Computed values

formula, symmetry, theory, result
Ca2CoZrO6, P21/c, r2SCAN+U, largest local spin moment inside an integration sphere 1.01 Bohr magnetons; average spin splitting within 1 eV below the valence band maximum 0.028 eV; mean spin splitting ⟨ΔEs⟩ of the empty bands (lowest 1 eV) 0.031 eV; total energy of the lowest non-AM ordering minus that of the lowest AM ordering 0.0 meV per magnetic atom
olivine lithium iron arsenate, Pnma, r2SCAN+U, largest local spin moment inside an integration sphere 3.45 Bohr magnetons; total energy of the lowest non-AM ordering minus that of the lowest AM ordering -2.6 meV per magnetic atom
K4IrO4, C2/m, r²SCAN, largest local spin moment inside an integration sphere 1.17 Bohr magnetons
BiFeSbO6, P-3, r2SCAN+U, largest local spin moment inside an integration sphere 3.93 Bohr magnetons